DFT (LDA) predicts that Cu4Zr2Se3S3 (Cm) has a computed minimum direct energy gap of 0.540 eV.
DD-RSH-CAM+SOC predicts that AlSbO4 (P2/c) has a computed minimum direct energy gap of 5.915 eV.
PET-OMat-S (machine-learned potential) gives L12 Pt3In (Pm-3m) (+3.6% uniaxial strain along [001], other dimensions held) a strain energy per atom of 14.89 meV/atom and a tension-positive uniaxial stress of 7.664 GPa.
RS-DDH gives B2ClFSe2 (Amm2) a computed bandgap energy of 4.2 eV.
PET-OMat-S (machine-learned potential) predicts that Al2Mg6Sr (P4/mmm) has a heat of formation of -0.1 eV per atom.
HSE12 gives Ga2MgN4Si (Pmm2) a computed minimum direct energy gap of 3.354 eV.
DFT-r2SCAN predicts that Ca2BiSb2 (Immm) (+2.4% biaxial strain in the (100) plane) has a unit-cell parameter a of 4.271 angstrom, a lattice parameter b of 7.948 angstrom, a c lattice constant of 9.209 angstrom, a density ρ of 5.658 g/cm3, a mean distance to the closest neighbouring atom of 3.246 angstrom and a smallest first-neighbour distance of antimony of 3.168 angstrom.
PET-OMAD-S (machine-learned potential) gives Al2As2GaP (P3m1) a volume per atom of 22 Å3/atom.
Hartree-Fock predicts that AgLiCdSiS4 (I-4) has a lowest ω_opt(Γ) (< 0 if imaginary) of 58.06 cm^-1.
rVV10 predicts that ordered SiSe1.5S0.5 (P2_1) has a volume per atom of 26 Å3/atom.
DFT-HSE06 predicts that ordered Mg0.5Hg0.5Te (I-42d) (under an applied pressure of 2 GPa) has a computed minimum direct energy gap of 1.759 eV.
DFT-r2SCAN predicts that AuCsF6Rb (Cm) ((010) in-plane biaxial strain of +1%) (remark: doubtful: the average over energy may be far from the value at the Fermi level itself, and can even change the other way) has a DOS within ~0.2 eV of EF of 0.599 states/eV per atom.